First-principles data

| Crystal | Symmetry | Functional | Result |
|---|---|---|---|
| LiMnAlF6 | P321 | r2SCANh | r2SCANh band gap 5.83 eV; difference between the direct and fundamental band gaps (r2SCANh) 0.00 eV |
| Cu$_2$LaSn$_2$ | P4/nmm, #129 | r2SCAN meta-GGA | net magnetization 0.00 μB per atom |
| monoclinic AlNbO$_4$ | - | r2SCAN meta-GGA | shear elastic modulus 67 GPa; Young's modulus E 178 GPa |
| FeO$_3$Y | P6$_3$/mmc, #194 | r2SCAN meta-GGA | E$_f$ -2.77 eV atom⁻¹ |